Computed values

With HSE06, we obtain for SrPdPt2O6 (Cmmm, no. 65) a calculated minimum direct energy gap of 1.596 eV.